According to DFT-r2SCAN, Zr₅Ru₃ in #123 has a zirconium 4d occupation number per atom of 3.0, a DOS-weighted average of E − E_F over occupied Zr 4d states of -2.02 eV, a ruthenium 4d occupation number per atom of 7.4 and a DOS-weighted average of E − E_F over occupied Ru 4d states of -2.57 eV.

According to DFT-r2SCAN, Sc₃MnAl₃Sn₂ in #189 has a tin 5s occupation number per atom of 1.3, a DOS-weighted average of E − E_F over occupied Sn 5s states of -8.15 eV, a tin 5p occupation number per atom of 3.2 and a DOS-weighted average of E − E_F over occupied Sn 5p states of -3.00 eV.

At the DFT-r2SCAN level, CaHf₂Zr₃N₆ in #12 shows a hafnium 5d occupation number per atom of 2.3, a DOS-weighted average of E − E_F over occupied Hf 5d states of -4.69 eV, a zirconium 4d occupation number per atom of 2.4, a DOS-weighted average of E − E_F over occupied Zr 4d states of -4.17 eV, a nitrogen 2p occupation number per atom of 4.2 and a DOS-weighted average of E − E_F over occupied N 2p states of -4.97 eV.

According to DFT-r2SCAN, Ru₂ZnP in #63 has a ruthenium 4d occupation number per atom of 7.5, a DOS-weighted average of E − E_F over occupied Ru 4d states of -2.88 eV, a zinc 3d occupation number per atom of 10, a DOS-weighted average of E − E_F over occupied Zn 3d states of -7.36 eV, a phosphorus 3p occupation number per atom of 3.3 and a DOS-weighted average of E − E_F over occupied P 3p states of -5.89 eV.

At the DFT-r2SCAN level, Zr₃Cu₄Si₄ in #71 shows a zirconium 4d occupation number per atom of 3.2, a DOS-weighted average of E − E_F over occupied Zr 4d states of -2.36 eV, a copper 3d occupation number per atom of 9.7, a DOS-weighted average of E − E_F over occupied Cu 3d states of -4.08 eV, a silicon 3p occupation number per atom of 3.3 and a DOS-weighted average of E − E_F over occupied Si 3p states of -3.72 eV.

At the r²SCAN+rVV10 level, Hg₃ZrO₂F₆ in #164 shows a fluorine 2p occupation number per atom of 5.6 and a centre of gravity of the occupied F 2p states with respect to the top of the valence band of -3.02 eV.

At the DFT-r2SCAN level, Ti₂NiPdSn₂ in #6 shows a titanium 3d occupation number per atom of 2.8, a centre of gravity of the occupied Ti 3d states with respect to the top of the valence band of -1.65 eV, a nickel 3d occupation number per atom of 8.8, a centre of gravity of the occupied Ni 3d states with respect to the top of the valence band of -2.36 eV, a palladium 4d occupation number per atom of 9.2 and a centre of gravity of the occupied Pd 4d states with respect to the top of the valence band of -4.07 eV.

According to DFT-r2SCAN, NiCu in #164 has a nickel 3d occupation number per atom of 8.8, a DOS-weighted average of E − E_F over occupied Ni 3d states of -2.16 eV, a copper 3d occupation number per atom of 9.8 and a DOS-weighted average of E − E_F over occupied Cu 3d states of -2.99 eV.